Calculated properties

1. Zr7In in Fm-3m, neutral In vacancy, 32-atom cell: SOGGA11 electronic DOS in a window of about ±0.4 eV centered on the Fermi energy 1.461 states/eV per atom
2. IrRh2Pt intermetallic in P4/mmm: r2SCAN+rVV10 electronic DOS in a window of about ±0.4 eV centered on the Fermi energy 1.139 states/eV per atom
3. Sc2Zr3C4 in C2/m, Ta substituting for Zr (6-fold site), 1 in 9: vdW-DF3-opt2 electronic DOS in a window of about ±0.4 eV centered on the Fermi energy 0.373 states/eV per atom
4. ordered W0.75Mo0.25 in P4/mmm, neutral vacant tungsten site (next to 4 Mo and 4 W), 32-atom cell: DFT-PBEsol electronic DOS in a window of about ±0.4 eV centered on the Fermi energy 0.515 states/eV per atom
5. K2Mo3As3 in P-6m2: DFT-HSE06 electronic DOS in a window of about ±0.4 eV centered on the Fermi energy 0.302 states/eV per atom
6. VCr3 intermetallic in P4/mmm, substitutional molybdenum on the vanadium site, 1 in 8: N12 electronic DOS in a window of about ±0.4 eV centered on the Fermi energy 0.690 states/eV per atom
7. Y4CuSeS2 in P2/m, substitutional chlorine on the selenium site, 1 in 4: DFT-r2SCAN electronic DOS in a window of about ±0.4 eV centered on the Fermi energy 0.501 states/eV per atom
8. Ca2GaAl2 intermetallic in C2/m, substitutional zinc on the gallium site, 1 in 6: rMS-RPBEl electronic DOS in a window of about ±0.4 eV centered on the Fermi energy 0.452 states/eV per atom
9. platinum bismuth telluride Pt3Bi4Te2 in P31m, substitutional iodine on the tellurium site, 1 in 6: r2SCAN+SOC electronic DOS in a window of about ±0.4 eV centered on the Fermi energy 0.396 states/eV per atom
10. AuAg2In in P4/mmm, Pb substituting for In, 1 in 8: OFR2 electronic DOS in a window of about ±0.4 eV centered on the Fermi energy 0.318 states/eV per atom
11. Mg4PdPtCu6 intermetallic in R-3m: DFT-r2SCAN electronic DOS in a window of about ±0.4 eV centered on the Fermi energy 0.306 states/eV per atom
12. TaNb3Sn8 in P422: DFT-HSE06 electronic DOS in a window of about ±0.4 eV centered on the Fermi energy 0.455 states/eV per atom, highest zone-center phonon frequency of the computed cell 236.6 cm-1, ΔE_mix vs. I4/mcm TaSn2 and I4/mcm NbSn2 -1.314 meV/atom
13. titanium vanadium molybdenum carbide Ti3VMoC5 in Cm: HSEsol electronic DOS in a window of about ±0.4 eV centered on the Fermi energy 0.243 states/eV per atom, ΔE_mix vs. C2/m Ti3V2C5 and C2/m Ti3Mo2C5 -1.696 meV/atom
14. Hf3Fe2In3 in P31m, Ga substituting for In, 1 in 9: BLYP electronic DOS in a window of about ±0.4 eV centered on the Fermi energy 0.780 states/eV per atom
15. C54 TiSi2 in Fddd, substitutional rhodium on the titanium site, 25% Rh: AM05 electronic DOS in a window of about ±0.4 eV centered on the Fermi energy 0.395 states/eV per atom
16. calcium rhodium nickel silicide CaRhNiSi2 in I-4m2: DFT-PBEsol electronic DOS in a window of about ±0.4 eV centered on the Fermi energy 0.532 states/eV per atom